| compound | system | method | remark | BE(F 1s) relative to E_vac of the surface prior to adsorption (single-line experimental calibration) [eV] |
|---|---|---|---|---|
| hydroxylated monoclinic HfO2(001), with 7.6 bridging OH per nm² | F atom (bonded to Hf of the surface; F-surface Hf 1.99 Å) of reacted NF3 (split into NO (with O from the slab, on O) and 3 × F (on Hf)), coverage 0.95 per nm² | PBEsol ΔSCF on r2SCAN+rVV10 geometries | its lab check passed, but had no case like this; other products may be lower | 689.11 |